Computed values

We ran r2SCAN+rVV10 on a SrCuAs(10-12)/RbN3(112) stack and found that its W_sep is 0.665 J/m², its shortest film–substrate distance is 2.24 Å and its interfacial dipole shift is 1.79 eV. We ran r2SCAN+rVV10 on an AgInSe2(101)/InGaSb2(100) [zincblende (110)] stack and found that its W_sep is 0.608 J/m², its shortest film–substrate distance is 2.62 Å and its interfacial dipole shift is 0.612 eV. When Nb(100)/MgGeP2(110) is calculated with r2SCAN+rVV10 with HSE06 band edges (remark: this method failed a lab check: a barrier's change between two metals on one substrate), the electron barrier height is 0.963 eV and the hole barrier height is 1.12 eV. When Fm-3m Pt(110) on Pm-3m CoGa(110) is calculated with r2SCAN+rVV10, the W_sep is 4.13 J/m², the shortest film–substrate distance is 2.56 Å and the ΔΦ (Pt relative to CoGa) is 0.392 eV. We ran HSE06 + spin-orbit coupling on In0.3125Ga0.6875As/Al0.125Ga0.875As0.6875Sb0.3125 on GaAs(001) and found that its CBM of Al0.125Ga0.875As0.6875Sb0.3125 relative to In0.3125Ga0.6875As is 0.461 eV, its VBM of In0.3125Ga0.6875As relative to Al0.125Ga0.875As0.6875Sb0.3125 is -0.284 eV, its theoretical band gap E_g of In0.3125Ga0.6875As is 0.878 eV and its theoretical band gap E_g of Al0.125Ga0.875As0.6875Sb0.3125 is 1.06 eV. We ran r2SCAN+rVV10 with HSE06 band edges on Pm-3m YbHg(110) on I-42m Cu2ZnGeS4(110), fit 2 (remark: this method failed a lab check: a barrier's change between two metals on one substrate) and found that its electron barrier height is 0.613 eV and its hole barrier height is 1.05 eV. When F-43m BeTe(100) on Fdd2 Ag2O3(010) is calculated with r2SCAN+rVV10 with HSE06 band edges, the VBM of BeTe relative to Ag2O3 is 1.43 eV and the CBM of BeTe relative to Ag2O3 is 2.11 eV. When I4/mcm KInTe2(110) on P-3m1 MgI2(0001) is calculated with r2SCAN+rVV10, the W_sep is 0.159 J/m², the shortest film–substrate distance is 3.71 Å and the interfacial dipole shift is -0.0497 eV. We ran r2SCAN+rVV10 on a Cu(100)/Sr2Si(001) stack and found that its shortest film–substrate distance is 2.44 Å and its interfacial dipole shift is 2.45 eV. We ran r2SCAN+rVV10 with HSE06 band edges on a BaSi2O5(100)/Si(111) stack and found that its VBM of BaSi2O5 relative to Si is -0.924 eV and its CBM of BaSi2O5 relative to Si is 4.64 eV. We ran r2SCAN+rVV10 with HSE06 band edges on Ti5Si4(100)/RbErS2(0001) (remark: this method failed a lab check: a barrier's change between two metals on one substrate; 4f levels left out) and found that its electron barrier height is 2.87 eV and its hole barrier height is 0.297 eV. We ran r2SCAN+rVV10 on Pnnm NiSb2(010) on 4H SiC(11-20) (remark: this method failed a lab check: work of separation) and found that its W_sep is 1.73 J/m². We ran HSE06 hybrid DFT on In2P2Sr in P63/mmc and found that its theoretical lowest direct bandgap is 1.02 eV and its theoretical band gap with SOC is 1.02 eV. When LaRbS2 in R-3m (gap: G0W0) is calculated with the Bethe-Salpeter equation (on r2SCAN's bands), the Bethe-Salpeter binding energy E_b of the first singlet exciton is 0.530 eV, the energy offset ΔE of the lowest optically bright exciton from the lowest singlet state is 0.000 meV, the energy difference ΔE between the first non-dark singlet state and the lowest singlet state is 0.000 meV, the total oscillator strength of the lowest bright exciton is 0.18 per nm³, the first bright exciton's oscillator strength in its most strongly absorbed polarisation is 0.3 per nm³ and the ΔE_ST is 136.9 meV. When an Al(110)/BaB2Se6(001) stack is calculated with r2SCAN+rVV10, the shortest film–substrate distance is 2.42 Å and the interfacial dipole shift is -0.424 eV. We ran r2SCAN with hybrid band edges on 4H-SiC covered by amorphous Sr0.7Si0.3O1.3 (remark: a learned potential made the glass; this method failed a lab check: barrier for electrons) and found that its conduction band offset (CBO, Sr0.7Si0.3O1.3 minus 4H-SiC) is 0.612 eV.